DFT results

GGA-PBE gives SrCaPt3O8 (R3m) a formation enthalpy of -1.4 eV per atom. GGA-PBE gives Fe2 P1 Sb3 Zr3 (P63/mcm, hexagonal) a formation enthalpy of -0.4 eV per atom.